Simulation summary

Within DFT-r2SCAN, substitutional S at the Ru site of the Σ5 (310)[001] symmetric tilt grain boundary in CsCl-type RuAl (Ru-site substitution at the loosest site, GB area per solute 0.84 nm²) (remark: not checked against measurements) is found to have a segregation energy from a substitutional site in bulk RuAl (negative if bound) of -2.53 eV.